r2SCAN meta-GGA gives Ga2AlB5N8 in R3m, no. 160 a unit cell dimension a of 2.793 Å and a c-axis lattice parameter of 55.24 Å.

r2SCAN+D3(BJ) predicts that a Se-for-O substitution in AgNCO in P2_1/m, no. 11 (1 in 8) has a unit cell dimension a of 3.376 Å, a cell length b of 6.295 Å, a c-axis lattice parameter of 5.645 Å, an average distance from the dopant site to its nearest neighbor of 1.747 Å and a relative change in volume per atom of 5.486 %.

r2SCAN meta-GGA gives Au5AgSb in P4/mmm, no. 123 a unit cell dimension a of 4.050 Å and a c-axis lattice parameter of 8.393 Å.

r2SCAN meta-GGA predicts that Bi substituting for Si (site 2 of 2) in Ge9Si2C in P3m1 (1 in 6) has a unit cell dimension a of 3.893 Å, a c-axis lattice parameter of 19.26 Å, a doped-site bond distance d_avg, averaged over the 4 nearest neighbours of 2.693 Å and a relative change in volume per atom of 2.668 %.

HSE06 hybrid DFT predicts that a free-standing 2D crystal of Sn2HfF8 has a unit cell dimension a of 7.521 Å, a cell length b of 9.776 Å and a vertical height h between the lowest and highest atoms of 3.053 Å.

HSE06+D3 predicts that AgSbOS in P4/nmm has a unit cell dimension a of 3.827 Å, a c-axis lattice parameter of 8.954 Å, a crystal density of 7.032 g/cm^3, an average nearest-neighbor distance ⟨dNN⟩ of 2.455 Å and an average bond length from Sb to its 4 closest atoms of 2.253 Å.

r2SCAN meta-GGA gives Ca2LaNbO6 in R3, no. 146 a unit cell dimension a of 5.771 Å and a c-axis lattice parameter of 14.96 Å.

r2SCAN meta-GGA predicts that Zn substituting for Al in ScV2AlO6 in R3 (1 in 4) has a unit cell dimension a of 5.058 Å, a c-axis lattice parameter of 13.69 Å, a doped-site bond distance d_avg, averaged over the 6 nearest neighbours of 2.122 Å and a relative change in volume per atom of 0.741 %.

r2SCAN meta-GGA predicts that a Li-for-vanadium substitution in Mg2VO4 in Fd-3m, no. 227 (25% Li) has a unit cell dimension a of 8.376 Å, a doped-site bond distance d_avg, averaged over the 4 nearest neighbours of 1.979 Å and a relative change in volume per atom of 1.757 %.

r2SCAN meta-GGA gives a Te-for-Se substitution (3-fold site) in Chevrel-phase Mo3Se4 (1 in 16) a unit cell dimension a of 9.828 Å, a c-axis lattice parameter of 11.28 Å, a doped-site bond distance d_avg, averaged over the 3 nearest neighbours of 2.739 Å and a relative change in volume per atom of 0.576 %.

r2SCAN meta-GGA predicts that La3ScZn4 in P4/mmm, no. 123 has a unit cell dimension a of 3.580 Å and a c-axis lattice parameter of 15.10 Å.

r2SCAN meta-GGA predicts that CdHgSTe in Pm has a unit cell dimension a of 6.187 Å, a cell length b of 4.418 Å and a c-axis lattice parameter of 13.26 Å.

r2SCAN meta-GGA predicts that ZrSc3N4 in Pm-3m, no. 221 has a unit cell dimension a of 4.525 Å.

r2SCAN meta-GGA predicts that CaY2TiP4 in P2/m, no. 10 has a unit cell dimension a of 6.695 Å, a cell length b of 3.902 Å, a c-axis lattice parameter of 6.822 Å, a crystal density of 3.840 g/cm^3, an average nearest-neighbor distance ⟨dNN⟩ of 2.688 Å and an average bond length from Ti to its 6 closest atoms of 2.634 Å.

r2SCAN meta-GGA predicts that a Pb-for-Mg substitution (site 3 of 4) in Mg4Pd5Sn6 in Cm, no. 8 (1 in 12) has a unit cell dimension a of 7.781 Å, a cell length b of 4.489 Å, a c-axis lattice parameter of 18.52 Å, a doped-site bond distance d_avg, averaged over the 4 nearest neighbours of 2.767 Å and a relative change in volume per atom of 0.980 %.

DFT (PBEsol) gives BaCuSbTe3 in P2_1/m, no. 11 a unit cell dimension a of 9.374 Å, a cell length b of 4.350 Å, a c-axis lattice parameter of 9.531 Å, a crystal density of 6.200 g/cm^3, an average nearest-neighbor distance ⟨dNN⟩ of 2.893 Å and a ∠(a, c) of the conventional cell of 103.5 °.

r2SCAN meta-GGA predicts that Zr12NiSi11 in Imm2, no. 44 has a unit cell dimension a of 7.487 Å, a cell length b of 11.36 Å and a c-axis lattice parameter of 9.950 Å.

r2SCAN meta-GGA predicts that Ca6RhPt in P-31c, no. 163 has a unit cell dimension a of 6.846 Å and a c-axis lattice parameter of 13.36 Å.

r2SCAN+D3(BJ) gives BiSbOS2 in P4/nmm a unit cell dimension a of 3.890 Å and a c-axis lattice parameter of 13.70 Å.

HSE06 hybrid DFT gives RbAg3Te2 in C2/m a unit cell dimension a of 10.57 Å, a cell length b of 6.098 Å, a c-axis lattice parameter of 7.153 Å, a crystal density of 4.786 g/cm^3, an average nearest-neighbor distance ⟨dNN⟩ of 2.870 Å and an average bond length from Rb to its 6 closest atoms of 3.853 Å.

HSE06 hybrid DFT predicts that Al substituting for Ga in Ga2Ti2O7 in P21/c (1 in 8) has a unit cell dimension a of 5.205 Å, a cell length b of 9.862 Å, a c-axis lattice parameter of 5.487 Å, a doped-site bond distance d_avg, averaged over the 5 nearest neighbours of 1.868 Å and a relative change in volume per atom of -0.675 %.

r2SCAN meta-GGA gives Ga4PAs2Sb in P-4m2, no. 115 a unit cell dimension a of 4.054 Å and a c-axis lattice parameter of 11.45 Å.

r2SCAN meta-GGA gives Cl substituting for O in Fr3OI in P63/mmc (1 in 6) a unit cell dimension a of 8.428 Å, a c-axis lattice parameter of 7.633 Å, a doped-site bond distance d_avg, averaged over the 6 nearest neighbours of 3.425 Å and a relative change in volume per atom of 7.535 %.

r2SCAN meta-GGA predicts that Pt3Ag5 in R-3m, no. 166 has a unit cell dimension a of 5.653 Å and a c-axis lattice parameter of 14.12 Å.